Formula, Symmetry, System, Functional, Remark, Result
non-polar orthorhombic (Pbcn) Hf0.5Zr0.5O2 with Sn on 6.25% of the cation sites and uncompensated vacancies on 3.12% of the O sites, -, "stress-free, one quasi-random Hf15Zr15Sn2O62 cell", r2SCAN+rVV10, -, average effective coordination number of O 2.9; mean bond length around O 2.085 angstrom
gaseous TiCp(NH2)3, -, name: triamido(cyclopentadienyl)titanium, binary-encounter-Bethe (BEB) theory on Hartree-Fock orbitals with an ωB97M-V threshold, not checked against measurements; Hartree-Fock's electronic state may differ from DFT's, electron-impact TICS at 70 eV 22.0 Å²; electron-impact TICS at 100 eV 21.5 Å²; electron-impact TICS at 200 eV 17.3 Å²; electron-impact TICS at 500 eV 10.3 Å²; electron-impact TICS at 1000 eV 6.25 Å²
4H-SiC, P63mc, "Ti on C's site, on the 2b site with 4 Si neighbours at a mean 1.88 Å", G0W0 from r2SCAN + r2SCAN relaxation energies, less sure for a partly filled d or f shell; the host's gap may be too narrow; not converged with the cell's size; not checked against measurements, E(2+/1+) - E_VBM 1.76 eV
amorphous In-Ga-Zn-O (In:Ga:Zn = 1:1:2), -, "O atom (neighbours Zn at 1.94 Å (which has 4 O), Zn at 1.95 Å (4 O), In at 2.19 Å (6 O), In at 2.23 Å (6 O); 4.45 Å from the defect) at interstitial H (charge 0; as H on metal; nearest metals Zn at 1.7 Å, In at 1.8 Å, Zn at 2.7 Å, Ga at 3.3 Å and In at 3.4 Å)", HSE06 on r2SCAN geometries, a learned potential made the glass; the structure isn't a minimum in HSE06; this form is never the stable one in HSE06, s-channel spin population in the atom's projector augmented-wave sphere 0.002 electrons; p component of the local spin magnetization in the PAW sphere 0.098 electrons
unpassivated Rh(111) surface, -, "reaction Et* + H* → C2H6 (ligand's removal by adsorbed hydrogen; following C2H6 → Et* + H*), lateral cell area of 0.99 nm²", transition-state theory on RPBE//r2SCAN+rVV10, not checked against measurements; its electronic state is in doubt; r2SCAN+rVV10's magnetism here may be an artefact, log10 of the rate constant in s⁻¹ at 100 °C 8.8; log10 of the rate constant in s⁻¹ at 200 °C 9.9; log10 of the rate constant in s⁻¹ at 300 °C 10.6; log10 of the rate constant in s⁻¹ at 400 °C 11.1
gas-phase electron-impact dissociative ionization AsClBr₂ + e⁻ → Br⁺ + AsClBr + 2e⁻, -, -, B2GP-PLYP-D3(BJ)//ωB97X-D3(BJ), not checked against measurements, 0 K thermochemical threshold energy 14.21 eV
Al(N(CH₃)₂)Cl₂ fragment on the aluminum/Ir-terminated IrAl(110) surface, -, -, RPBE//rev-vdW-DF2, the same calculation in rev-vdW-DF2 missed its lab check, "ΔE_ads (negative for stable adsorption) -1.19 eV; E_form (ref. Al(s), CH₄(g), NH₃(g), HCl(g), H₂(g)) -1.17 eV"
OH-terminated amorphous SiO₂ (4.1 OH nm⁻²), -, "MoCl5 adsorbed on a full inhibitor layer of HCOOH (bound by HCOOH + OH* → CHO2* + H2O; 4.1 per nm²), less one molecule per cell,, slab cell with a surface area of 1.45 nm²", transition-state theory on rev-vdW-DF2//r2SCAN+rVV10, not checked against measurements; one patch of a glass that a learned potential made; the slab has a lower form; with estimated vibrations, activation energy of non-dissociative desorption at 400 °C (Arrhenius) 0.79 eV; log10 of the rate coefficient for molecular desorption in s⁻¹ at 250 °C 10.4; log10 of the rate coefficient for molecular desorption in s⁻¹ at 400 °C 12.1; log10 of the rate coefficient for molecular desorption in s⁻¹ at 550 °C 13.2
gaseous Ti2(OiPr)6Cl2 in the saturated vapor over solid Ti2(OiPr)6Cl2, -, "molecular solid, space group P43212, 4 formula units in the primitive cell", r2SCAN-D4//rev-vdW-DF2, "the same calculation in rev-vdW-DF2 missed its lab check on differences between like compounds; melting and decomposition are ignored; this method overstates metal-organics' vapor pressures, on average over tenfold; a very soft mode may overstate the entropy and pressure", mol. frac. at temp. where VP is 1 Torr 0.00022
β-Ga2O3, C2/m, interstitial Ti, DD-RSH-CAM, a lower state may be missing; this method missed its lab check on levels, zero-phonon line for hole capture in charge state +3 3.65 eV; reorganization energy for hole capture by the q = +3 defect 1.63 eV; mean phonon energy ħω for hole capture at q = +3 73 meV; classical hole capture barrier from the configuration coordinate diagram (initial charge +3) 0.62 eV; emission peak energy for radiative hole capture in charge state +3 2.02 eV; full width at half maximum of the emission band at 300 K for hole capture at charge +3 0.86 eV
one H atom filling a monovacancy 4.1 Å beneath the Cu(111) surface, -, "H sits at the side of the vacancy, whose formation is included", r2SCAN+rVV10 on rescaled rev-vdW-DF2 geometries, the same calculation in rev-vdW-DF2 missed its lab check on pure metals, "substitution energy (H taken from gaseous ½ H2, Cu returned to solid Cu) 1.33 eV"
graphite(0001) slab, -, "one impact of a neutral 36 eV Ar atom, incident along the normal, aimed at a point 0.1 Å from the middle of the widest gap between the top atoms, on a line that passes 1.32 Å from C at the top and 1.36 Å from C at the top, slab at 0 K, at the moment of the greatest force on the projectile", RPBE on r2SCAN geometries, "not checked against measurements; one trajectory, not a mean", PE vs. resting slab + distant projectile 20.13 eV
the gas-phase dissociative electron attachment e⁻ + WO(OMe)2 → W(OMe)2⁻ + O, -, -, CCSD(T)//ωB97X-D3(BJ), not checked against measurements, 0 K thermochemical threshold energy 7.39 eV
out-diffusion of hydrogen at the (111) face of platinum, -, "14.8 hydrogen adatoms per square nanometer (7 per cell), all left on the surface but the most weakly bound, which reaches its best buried site no deeper than 2.15 Å from its best site 2.15 to 4.3 Å down", r2SCAN+rVV10 on rescaled rev-vdW-DF2 geometries, not checked against measurements, overall activation barrier E_a (not ZPE-corrected) 0.08 eV
3R-moly disulfide, R3m, "point defect Clᵢ, using elemental reference phases for the atomic chemical potentials", rev-vdW-DF2 with HSE06 band edges, a lower state may be missing; not converged with the cell's size; not checked against measurements, formation energy (E_F = E_g/2) 2.67 eV; favoured charge state with the Fermi energy at the middle of the band gap -1 e
tetragonal (P4mm) PbTiO₃(001) sandwiched between short-circuited Ag(001) electrodes, -, "17 cation planes thick, ending in TiO2, fcc Ag strained to fit the film, abrupt single-domain model", RPBE on r2SCAN+rVV10 geometries, "the same calculation in HSE06 missed its lab check; the electrode is strained by up to 5.0%; carriers spilled into the film in r2SCAN+rVV10, so barriers and fields reflect a pinned band edge, not the interface", electron SBH at the interface on the tail side of the polarization vector 0.61 eV; electron injection barrier at the electrode to which the polarization points -0.49 eV; p-type Schottky barrier with polarisation pointing away from the interface 1.07 eV; hole SBH at the interface on the head side of the polarization vector 2.17 eV